We ran Boltzmann equation in PET-OMat, on a structure that the potential relaxed and DFT didn't, with Li's mass set to 63.5 on VMnLiO$_4$ in Cmcm (temperature: 300, mass of: Li, mass: 63.5) and found that its mean lattice thermal conductivity at 300 K by the Boltzmann equation in a learned potential, with one element's mass changed is 2.71 W/(m K), its lattice thermal conductivity in its best direction at 300 K by the Boltzmann equation in a learned potential, with one element's mass changed is 3.14 W/(m K), its lattice thermal conductivity in its worst direction at 300 K by the Boltzmann equation in a learned potential, with one element's mass changed is 2.07 W/(m K), its ratio of the best direction's lattice thermal conductivity to the worst's at 300 K by the Boltzmann equation in a learned potential, with one element's mass changed is 1.52, its mean lattice thermal conductivity with one isotope of each element at 300 K by the Boltzmann equation in a learned potential, with one element's mass changed is 2.75 W/(m K) and its mean width of the phonons, as a share of their frequency, at 300 K by the Boltzmann equation in a learned potential, with one element's mass changed is 5.42 %. When TiMg$_2$O$_4$ in Fd$\bar{3}$m (temperature: 300, mass of: Mg, mass: 50.9) is calculated with Boltzmann equation in PET-OMat, on a structure that the potential relaxed and DFT didn't, with Mg's mass set to 50.9, the mean lattice thermal conductivity at 300 K by the Boltzmann equation in a learned potential, with one element's mass changed is 16.66 W/(m K), the lattice thermal conductivity in its best direction at 300 K by the Boltzmann equation in a learned potential, with one element's mass changed is 16.66 W/(m K), the lattice thermal conductivity in its worst direction at 300 K by the Boltzmann equation in a learned potential, with one element's mass changed is 16.66 W/(m K), the ratio of the best direction's lattice thermal conductivity to the worst's at 300 K by the Boltzmann equation in a learned potential, with one element's mass changed is 1.00, the mean lattice thermal conductivity with one isotope of each element at 300 K by the Boltzmann equation in a learned potential, with one element's mass changed is 17.03 W/(m K) and the mean width of the phonons, as a share of their frequency, at 300 K by the Boltzmann equation in a learned potential, with one element's mass changed is 1.55 %. When GaPO$_4$ in Cmcm (temperature: 300, mass of: Ga, mass: 50.9) is calculated with Boltzmann equation in PET-MAD, on a structure that the potential relaxed and DFT didn't, with Ga's mass set to 50.9, the mean lattice thermal conductivity at 300 K by the Boltzmann equation in a learned potential, with one element's mass changed is 8.61 W/(m K), the lattice thermal conductivity in its best direction at 300 K by the Boltzmann equation in a learned potential, with one element's mass changed is 10.33 W/(m K), the lattice thermal conductivity in its worst direction at 300 K by the Boltzmann equation in a learned potential, with one element's mass changed is 6.09 W/(m K), the ratio of the best direction's lattice thermal conductivity to the worst's at 300 K by the Boltzmann equation in a learned potential, with one element's mass changed is 1.70, the mean lattice thermal conductivity with one isotope of each element at 300 K by the Boltzmann equation in a learned potential, with one element's mass changed is 8.64 W/(m K) and the mean width of the phonons, as a share of their frequency, at 300 K by the Boltzmann equation in a learned potential, with one element's mass changed is 2.26 %. When AcP in Fm$\bar{3}$m (temperature: 300, mass of: P, mass: 74.9) is calculated with Boltzmann equation in PET-MAD, on a structure that the potential relaxed and DFT didn't, with P's mass set to 74.9, the mean lattice thermal conductivity at 300 K by the Boltzmann equation in a learned potential, with one element's mass changed is 27.69 W/(m K), the lattice thermal conductivity in its best direction at 300 K by the Boltzmann equation in a learned potential, with one element's mass changed is 27.69 W/(m K), the lattice thermal conductivity in its worst direction at 300 K by the Boltzmann equation in a learned potential, with one element's mass changed is 27.69 W/(m K), the ratio of the best direction's lattice thermal conductivity to the worst's at 300 K by the Boltzmann equation in a learned potential, with one element's mass changed is 1.00, the mean lattice thermal conductivity with one isotope of each element at 300 K by the Boltzmann equation in a learned potential, with one element's mass changed is 27.69 W/(m K) and the mean width of the phonons, as a share of their frequency, at 300 K by the Boltzmann equation in a learned potential, with one element's mass changed is 0.40 %. We ran Boltzmann equation in PET-MAD, on a structure that the potential relaxed and DFT didn't, with Na's mass set to 107.9 on Na2ZnSiO4 in Pc (temperature: 300, mass of: Na, mass: 107.9) and found that its mean lattice thermal conductivity at 300 K by the Boltzmann equation in a learned potential, with one element's mass changed is 3.11 W/(m K), its lattice thermal conductivity in its best direction at 300 K by the Boltzmann equation in a learned potential, with one element's mass changed is 4.15 W/(m K), its lattice thermal conductivity in its worst direction at 300 K by the Boltzmann equation in a learned potential, with one element's mass changed is 2.53 W/(m K), its ratio of the best direction's lattice thermal conductivity to the worst's at 300 K by the Boltzmann equation in a learned potential, with one element's mass changed is 1.64, its mean lattice thermal conductivity with one isotope of each element at 300 K by the Boltzmann equation in a learned potential, with one element's mass changed is 3.12 W/(m K) and its mean width of the phonons, as a share of their frequency, at 300 K by the Boltzmann equation in a learned potential, with one element's mass changed is 3.22 %. When AlLaSe$_3$ in Pnma (temperature: 300, grain: 10, mass of: Al, mass: 102.9) is calculated with Boltzmann equation in PET-MAD, on a structure that the potential relaxed and DFT didn't, with Al's mass set to 102.9, the mean lattice thermal conductivity at 300 K by the Boltzmann equation in a learned potential, with one element's mass changed is 1.48 W/(m K), the lattice thermal conductivity in its best direction at 300 K by the Boltzmann equation in a learned potential, with one element's mass changed is 1.73 W/(m K), the lattice thermal conductivity in its worst direction at 300 K by the Boltzmann equation in a learned potential, with one element's mass changed is 1.32 W/(m K), the ratio of the best direction's lattice thermal conductivity to the worst's at 300 K by the Boltzmann equation in a learned potential, with one element's mass changed is 1.31, the mean lattice thermal conductivity with one isotope of each element at 300 K by the Boltzmann equation in a learned potential, with one element's mass changed is 1.49 W/(m K) and the mean width of the phonons, as a share of their frequency, at 300 K by the Boltzmann equation in a learned potential, with one element's mass changed is 2.55 %.